Calculated properties

formula; symmetry; system; theory; result
lithium cobalt iron oxide Li₃Co₂Fe₂O₈; C2/m, No. 12; element: Fe; PBEsol+U+V; "mean U by linear response 6.73 eV; mean V to the ligands by linear response 0.94 eV; d share of the valence-band top by PBEsol+U+V 16 %"
C14 Mn₂Zr; -; -; BEEF-vdW; "density 7.50 g/cm³; states at Fermi level 0.90 per eV per atom"
copper titanium telluride Cu₄TiTe₄; Amm2, No. 38; -; r2SCAN meta-GGA; volume 23.9 Å³ per atom
potassium silver telluride KAgTe; P6₃/mmc, No. 194; -; GGA-PBE; "density 4.58 g/cm³; energy above competing phases -57 meV/atom; cohesive energy 2.60 eV/atom"
rubidium gadolinium copper selenide RbGd₂CuSe₄; Cmcm, No. 63; -; r2SCAN+rVV10; theoretical least direct gap 1.22 eV
copper manganese fluoride CuMnF₅; P-1, No. 2; -; r2SCAN meta-GGA; theoretical least direct gap 0.52 eV
lithium nickel titanium oxide Li₉Ni₄Ti₃O₁₆; R3m, No. 160; -; r2SCAN+U; volume 8.5 Å³ per atom
cobalt chromium selenide CoCr₂Se₄; C2/m, No. 12; -; r2SCAN+rVV10; "density 6.09 g/cm³; cohesive energy 4.01 eV/atom"